{"compound": "Gd-substituted wurtzite AlN (8.33% cation-site substitution)", "system": "0 GPa, Al44Gd4N48 quasirandom supercell, single configuration", "method": "HSE06 on r2SCAN+rVV10 geometries", "remark": "this method missed its lab check; 4f levels left out", "theoretical E_gap (counting any defect levels) [eV]": 4.82}
{"compound": "wurtzite AlN with Hf on 2.08% of the cation sites and C on 2.08% of the anion sites", "system": "stress-free, one quasi-random Al47HfCN47 cell", "method": "DFT-HSE06", "remark": "this method missed its lab check", "theoretical E_gap (counting any defect levels) [eV]": 5.11}
{"compound": "(010) 180° domain wall in orthorhombic Pca21 HfO2", "system": "tetragonal arrangement kept, polar layers translated by half a lattice period, biaxial strain -2% across the polar direction", "method": "HSE06 on r2SCAN+rVV10 geometries", "remark": "not checked against measurements", "theoretical E_gap (of a single domain, on the supercell's k-mesh) [eV]": 6.11, "theoretical E_gap (with the walls, on the supercell's k-mesh) [eV]": 6.03, "VBM position relative to the single-domain VBM [eV]": 0.08, "conduction band edge energy referenced to the single-domain conduction band edge [eV]": 0.00}
{"compound": "Gd-substituted wurtzite GaN (16.7% cation-site substitution)", "system": "(0001) film under +3% biaxial strain, one quasirandom Ga40Gd8N48 supercell, lowest of the unconstrained polarization-reversal paths found, 48 f.u. reversed", "method": "HSE06 on r2SCAN+rVV10 geometries", "remark": "4f levels left out", "theoretical E_gap (at the transition state) [eV]": 2.49}
{"compound": "wz-AlN:Li,P with 12.5% Li and 12.5% P as percentages of all cation sites", "system": "0 GPa, Al36Li6P6N48 quasirandom supercell, single configuration", "method": "r2SCAN+rVV10", "remark": "the same calculation in HSE06 missed its lab check", "theoretical E_gap (counting any defect levels) [eV]": 1.02}
{"compound": "rock salt ZnO with Ca on 25% of the cation sites", "system": "stress-free, one quasi-random Zn36Ca12O48 cell", "method": "DFT (LDA)", "remark": "the same calculation in HSE06 missed its lab check", "theoretical E_gap (counting any defect levels) [eV]": 1.82}
{"compound": "TiO2 (rutile)", "system": "(101) layer biaxially strained by -2%, P21/c space group", "method": "HSE06 on r2SCAN+rVV10 geometries", "remark": "not checked against measurements", "theoretical E_gap [eV]": 3.42}
{"compound": "AlN (wurtzite), In content 8.33% of all cation sites, adjacent basal planes filled in turn by In", "system": "stress: 0, cell: Al44In4N48, polarization switching: homogeneous, path: via layered hexagonal", "method": "HSE06 on r2SCAN+rVV10 geometries", "theoretical E_gap (at the transition state) [eV]": 4.06}
{"compound": "wurtzite AlN with Sc on 16.7% of the cation sites, with the dopants filling adjacent basal planes in turn", "system": "stress-free, Al40Sc8N48 cell", "method": "HSE06 on r2SCAN+rVV10 geometries", "remark": "this method missed its lab check", "theoretical E_gap (counting any defect levels) [eV]": 4.88}
{"compound": "PdP2", "space_group": "C2/c", "method": "rev-vdW-DF2", "remark": "on a k-mesh that can miss the band edges", "theoretical E_gap [eV]": 0.39, "experiment": "band gap 0.65 eV"}
{"compound": "Be-substituted wurtzite ZnO (16.7% cation-site substitution)", "system": "0 GPa, one Zn40Be8O48 quasirandom supercell, spatially uniform +P to −P switching through P6_3/mmc", "method": "HSE06 on r2SCAN+rVV10 geometries", "theoretical E_gap (at the transition state) [eV]": 3.17}
{"compound": "perovskite SrTiO3 with 1 Zn substituting for Ti and 1 O vacancy per 8 formula units", "system": "stress-free P1 structure, lowest-energy arrangement identified", "method": "DFT-PBEsol", "remark": "not checked against measurements", "theoretical E_gap [eV]": 1.40}
{"compound": "Pca2₁ Hf0.5Zr0.5O2 with 6.25% Sc on cation sites, compensated by vacancies on 1.56% of O sites", "system": "(001) thin film under +1% biaxial strain, one quasirandom Hf15Zr15Sc2O63 supercell", "method": "r2SCAN+rVV10", "remark": "not checked against measurements", "theoretical E_gap (counting any defect levels) [eV]": 3.86}
{"compound": "orthorhombic (oIII, Pca2_1) ZrO2 with 3.12% of its oxygen sites left vacant without charge compensation", "system": "(111) film, biaxial misfit strain 0%, Zr32O62 computational cell", "method": "HSE06 on r2SCAN+rVV10 geometries", "remark": "not checked against measurements", "theoretical E_gap (counting any defect levels) [eV]": 2.22}
{"compound": "layered hexagonal (held flat) ZnO with Mg on 8.33% of the cation sites", "system": "stress-free, one quasi-random Zn44Mg4O48 cell", "method": "r2SCAN+rVV10", "remark": "the same calculation in HSE06 missed its lab check", "theoretical E_gap (counting any defect levels) [eV]": 1.54}
{"compound": "layered Ruddlesden-Popper perovskite Ba2ZrO4", "system": "(001) layer biaxially strained by -2%, I4/mmm space group", "method": "r2SCAN+rVV10", "remark": "not checked against measurements", "theoretical E_gap [eV]": 3.77}
{"compound": "polar orthorhombic (Pca21) HfO2 with La on 6.25% of the cation sites and Mo on 3.12% of the cation sites", "system": "0 GPa, one Hf29La2MoO64 quasirandom supercell, spatially uniform +P to −P switching, tetragonal pathway", "method": "HSE06 on r2SCAN+rVV10 geometries", "theoretical E_gap (at the transition state) [eV]": 3.46}
{"compound": "vanadium(III) fluoride", "space_group": "#167", "method": "optB88-vdW//rev-vdW-DF2", "remark": "open d shells are described poorly without a U; on a k-mesh that can miss the band edges", "theoretical E_gap [eV]": 0.00}
{"compound": "ZrO2 (polar orthorhombic, Pca2_1) co-doped with Al on 3.12% and Y on 3.12% of cation sites, with charge-compensating vacancies on 1.56% of the O sublattice", "system": "zero stress, single Zr30AlYO63 SQS, homogeneous polarization switching via Pbcm, O ions crossing the cation planes", "method": "HSE06 on r2SCAN+rVV10 geometries", "theoretical E_gap (at the transition state) [eV]": 5.00}
{"compound": "polar orthorhombic (Pca21) ZrO2 with Sc on 3.12% of the cation sites and Nb on 3.12% of the cation sites", "system": "stress-free, one quasi-random Zr30ScNbO64 cell, uniform polarization reversal with oxygen crossing the cation planes, through Pbcm", "method": "HSE06 on r2SCAN+rVV10 geometries", "theoretical E_gap (at the transition state) [eV]": 4.80}
{"compound": "a 5-layer stack of MoS2 in AbA CaC AbA BcB CbC stacking", "system": "sites lettered from the bottom, anions in capitals", "method": "optB86b-vdW", "remark": "not checked against measurements", "theoretical E_gap [eV]": 0.96}
{"compound": "Pca2₁ Hf0.5Zr0.5O2 with 6.25% Ce on the cation sites", "system": "(001) film with εxx = εyy = -3% in the film plane, one Hf15Zr15Ce2O64 SQS supercell, all polar units switched together via the tetragonal phase", "method": "HSE06 on r2SCAN+rVV10 geometries", "theoretical E_gap (at the transition state) [eV]": 4.29}
{"compound": "bilayer heterojunction with a WS2 top layer and a polar CuBiP2S6 bottom layer", "system": "2×2 on 1×1 unit cells, mismatch taken up by the polar layer, its dipole directed away from WS2, which is on the side opposite the Cu atoms", "method": "r2SCAN+rVV10", "remark": "not checked against measurements", "theoretical E_gap [eV]": 1.71}
{"compound": "tetragonal P42/nmc Hf0.5Zr0.5O2 with Ba substituting 3.12% of the cation sites and charge-compensating vacancies on 1.56% of the O sites", "system": "epitaxially strained to the (111) plane of the polar phase at -1% biaxial strain, in its own lowest-energy orientation, single Zr16Hf15BaO63 SQS", "method": "HSE06 on r2SCAN+rVV10 geometries", "remark": "not checked against measurements; the tetragonal cell is distorted, and is tetragonal only on average", "theoretical E_gap (counting any defect levels) [eV]": 5.54}